## ordered Mg$_{0.2}$Cd$_{0.4}$Hg$_{0.4}$Te in I$\bar{4}$m2, tetragonal
r2SCAN results
average volume per atom: 35.1 Å³/atom

## Pd$_{5}$Ru in C2/m, monoclinic
PBEsol results
average volume per atom: 14.3 Å³/atom

## CS$_{2}$ in Cmce, orthorhombic, at 4 GPa
rVV10 results
average volume per atom: 19.8 Å³/atom

## ordered NbSe$_{0.5}$S$_{0.5}$ in Pmm2, orthorhombic, Pmm2-type order, 50% pairs of dissimilar atoms
SevenNet-l3i5 (machine-learned potential) results
average volume per atom: 17.4 Å³/atom